zinc-blende GaAs, (110) face, 8.0 Å film / LDA (VWN) (remark: doubtful: it includes the strain energy of another functional's geometry) / γ_surf: 0.78 J/m2 [experiment: surface energy = 0.73 J/m² (single crystal, (110) face, indentation bend fracture)]